DFT results

With transition-state theory on ωB97M-V//PBE0-D3(BJ) with Lindemann falloff, we obtain for the gas-phase reaction Zn(C2H5)(dmap) → Zn(C2H5)(CH3) + CH3N(CH3)CH2CHO (dmap: 1-dimethylamino-2-propoxide) (remark: this method missed its lab check on main-group rates) a log10 k (s⁻¹) at 300 °C in 100 Pa N₂ of -4.6.
Calculations on the gas-phase reaction Al(C2H5)2(CH3) → AlH(C2H5)(CH3) + C2H4 with transition-state theory on r²SCAN-D4//PBE0-D3(BJ) with Lindemann falloff (remark: the same calculation in ωB97M-V missed its lab check on main-group rates; the saddle lies below the separated products) yield a log10 k (s⁻¹) at 300 °C in 100 Pa N₂ of 2.3.
Calculations on N out-diffusion at Al-terminated Al₃Ta(110) (1.4 N/nm², most stable site at 2.15–4.3 Å depth → most stable site at depth ≤ 2.15 Å) with r²SCAN+rVV10 + harmonic transition-state theory on rescaled rev-vdW-DF2 geometries and vibrations (remark: not checked against measurements) yield a decadic logarithm of the 200 °C rate coefficient in s⁻¹ of 0.3, a decadic logarithm of the 300 °C rate coefficient in s⁻¹ of 2.5 and a decadic logarithm of the 400 °C rate coefficient in s⁻¹ of 4.0.
Calculations on penetration of atomic carbon into the silicon-terminated (011) surface of PtSi (axes b < a < c, 1.3 C atoms/nm², from its most stable site on the surface to that up to 2.37 Å deep) with r²SCAN+rVV10 + harmonic transition-state theory on rescaled rev-vdW-DF2 geometries and vibrations (remark: not checked against measurements; the saddle leads to a state with a displaced host atom) yield a decadic logarithm of the 200 °C rate coefficient in s⁻¹ of -2.5, a decadic logarithm of the 300 °C rate coefficient in s⁻¹ of 0.2 and a decadic logarithm of the 400 °C rate coefficient in s⁻¹ of 2.1.
With transition-state theory on PBE0-D3(BJ)//ωB97M-V with Lindemann falloff, we obtain for the gas-phase reaction SiClI3 → SiClI + I2 (remark: the same calculation in ωB97M-V missed its lab check on main-group rates; the saddle lies below the separated products) a log10 k (s⁻¹) at 300 °C in 100 Pa N₂ of -12.1.
Calculations on outward diffusive transport of oxygen at the aluminum termination of θ-CuAl₂(001) (adsorbate density 9.6 O nm⁻² (7/cell), subsurface-to-surface path of the weakest-bound atom between its lowest-energy sites, initial depth up to 2.15 Å, remaining adsorbates on the surface) with rev-vdW-DF2 + harmonic transition-state theory (remark: not checked against measurements; the layer reconstructs the surface, and other reconstructions may be lower; a host atom moved far off its site; a whole plane shifted sideways, so it may depend on the slab's size) yield a decadic logarithm of the 200 °C rate coefficient in s⁻¹ of 4.2, a decadic logarithm of the 300 °C rate coefficient in s⁻¹ of 5.7 and a decadic logarithm of the 400 °C rate coefficient in s⁻¹ of 6.8.
With BEEF-vdW + harmonic transition-state theory on rescaled rev-vdW-DF2 geometries and vibrations, we obtain for O penetration into Rh(111) (initial state: most stable surface site, final state: most stable subsurface site down to 2.15 Å, moving atom: the most weakly adsorbed of 6 O per cell (10.6 nm⁻²), others remain adsorbed) (remark: not checked against measurements; the saddle leads to a state with a displaced host atom) a decadic logarithm of the 200 °C rate coefficient in s⁻¹ of -6.9, a decadic logarithm of the 300 °C rate coefficient in s⁻¹ of -3.4 and a decadic logarithm of the 400 °C rate coefficient in s⁻¹ of -1.0.
With transition-state theory on ωB97M-V//PBE0-D3(BJ) with Lindemann falloff, we obtain for the gas-phase reaction AlHCl2 → AlCl + HCl (remark: this method missed its lab check on main-group rates) a log10 k (s⁻¹) at 300 °C in 100 Pa N₂ of -14.2.
Calculations on the gas-phase reaction Zn(C2H5)Cl → ZnHCl + C2H4 with transition-state theory on r²SCAN-D4//PBE0-D3(BJ) with Lindemann falloff (remark: the same calculation in ωB97M-V missed its lab check on main-group rates) yield a log10 k (s⁻¹) at 300 °C in 100 Pa N₂ of -5.9.
Calculations on the gas-phase reaction SiH3OH → SiH2O + H2 with transition-state theory on PBE0-D3(BJ) with Lindemann falloff (remark: the same calculation in ωB97M-V missed its lab check on main-group rates) yield a log10 k (s⁻¹) at 300 °C in 100 Pa N₂ of -11.6.
With transition-state theory on r²SCAN+rVV10, we obtain for the reaction Si-O + HCl → Si-Cl + H-O of one molecule with one Si-O bond in F-doped silicon oxide (SiOF) with 7 at.% F (amorphous Si₃₆F₈O₆₈ model) (attack on the Si of an SiO4 unit at one 1.62 Å bond chosen for a low saddle point, leaving O shared by 2 Si with a bridging angle of 131°) (remark: not checked against measurements; the glass is a bond-switching model; may be several orders of magnitude too high; rough, as the saddle's unstable mode wasn't resolved; leaves out any barrier to the bond's final parting; a higher saddle may lie on the way; no tunnelling or back reaction) a log₁₀ k (k in s⁻¹, from the reactant complex, 25 °C) of -8.9 and a log10 of the reaction rate per bond in s⁻¹ at 25 °C, in equilibrium with the gas at 1 bar of -10.2.
Calculations on H in-diffusion at Al/Rh-terminated RhAl(110) (H coverage 1.3 atoms/nm², from the most stable surface site to the most stable subsurface site up to 2.15 Å deep, tunneling neglected) with RPBE + harmonic transition-state theory on rescaled rev-vdW-DF2 geometries and vibrations (remark: not checked against measurements) yield a decadic logarithm of the 200 °C rate coefficient in s⁻¹ of -0.1, a decadic logarithm of the 300 °C rate coefficient in s⁻¹ of 2.2 and a decadic logarithm of the 400 °C rate coefficient in s⁻¹ of 3.9.
Calculations on the gas-phase reaction Al(CH3CH(CH2)CH3)2(N(CH3)2) → Al(CH3CH(CH2)CH3)(N(CH3)2)(CH3) + CH3CHCH2 with transition-state theory on r²SCAN-D4//PBE0-D3(BJ) with Lindemann falloff (remark: the same calculation in ωB97M-V missed its lab check on main-group rates) yield a log10 k (s⁻¹) at 300 °C in 100 Pa N₂ of -1.3.
With transition-state theory on r²SCAN+rVV10, we obtain for the reaction Ta-O + H2O → Ta-OH + H-O of one molecule with one Ta-O bond in Ta₂O₅ (amorphous) (bond selected as typical, Ta–O distance 2.07 Å, first shell of 6 O for the attacked Ta and 3 Ta for the leaving O, Ta–O–Ta angles involving the bond 106°, 106°) (remark: not checked against measurements; a learned potential made the glass; other bonds change too; the search is unsure in glasses with a metal; the attacked bond doesn't fully break; no tunnelling or back reaction) a log₁₀ k (k in s⁻¹, from the reactant complex, 400 °C) of 6.6, a log10 of the reaction rate per bond in s⁻¹ at 400 °C, in equilibrium with the gas at 1 bar of -3.5, a log₁₀ k (k in s⁻¹, from the reactant complex, 900 °C) of 9.5 and a log10 of the reaction rate per bond in s⁻¹ at 900 °C, in equilibrium with the gas at 1 bar of -0.1.
With RPBE + harmonic transition-state theory on rescaled rev-vdW-DF2 geometries and vibrations, we obtain for H diffusion into the Si-terminated (112) surface of tetragonal WSi₂ (the most weakly bound atom of an adsorbed layer of 9.7 H atoms/nm² (8 per cell), with the others left on the surface, from its most stable site on the surface to that up to 2.15 Å deep, no tunneling) (remark: not checked against measurements) a decadic logarithm of the 200 °C rate coefficient in s⁻¹ of -4.7, a decadic logarithm of the 300 °C rate coefficient in s⁻¹ of -1.6 and a decadic logarithm of the 400 °C rate coefficient in s⁻¹ of 0.6.
With transition-state theory on ωB97M(2)//PBE0-D3(BJ) with Lindemann falloff, we obtain for the gas-phase reaction Al(CH2CHCH2)(N(CH3)2)2 → AlH(CH2CHCH2)(N(CH3)2) + CH3NCH2 (remark: the same calculation in ωB97M-V missed its lab check on main-group rates) a log10 k (s⁻¹) at 300 °C in 100 Pa N₂ of -3.1.